First-principles data

[r2SCAN+rVV10] unsupported 3-cation-layer ZrO₂ (1̄01) slab cleaved from the monoclinic P21/c phase, clean surface (remark: not checked against measurements; the film left that phase as it relaxed, and what it became depends on the search): mean bond length in cation layer 1 (counted from the surface, mean of both faces) = 2.077 Å, mean bond length in cation layer 2 (counted from the surface, mean of both faces) = 2.137 Å
[r2SCAN+rVV10] Pca2_1 HfO₂ (011) slab in vacuum (8 cation layers), polar axis ∥ c, 1 O removed and 1 NH put in instead at each surface of a 37 Å² cell (remark: not checked against measurements; it may have no barrier to the lower form; only metastable): mean bond length in cation layer 1 (counted from the polarization's positive face) = 2.081 Å, mean bond length in cation layer 2 (counted from the polarization's positive face) = 2.136 Å, mean bond length in cation layer 3 (counted from the polarization's positive face) = 2.114 Å, mean bond length in cation layer 4 (counted from the polarization's positive face) = 2.103 Å, mean bond length in cation layer 5 (counted from the polarization's positive face) = 2.112 Å, mean bond length in cation layer 6 (counted from the polarization's positive face) = 2.134 Å